SiO2(101) (α-cristobalite, single SiOH: 4.9 nm⁻²), C atom (in a molecule with no bond to the surface; bonded to 3 H and C) of intact adsorbed MeCHO, areal coverage of 0.61 per square nanometer
functional: HSE06 ΔSCF on r2SCAN+rVV10 geometries
remark: its lab check passed, but had no case like this; at best metastable, as a reacted form is lower
core-level C 1s binding energy (from the vacuum level of the adsorbate-free surface, calibrated to one measured line): 291.47 eV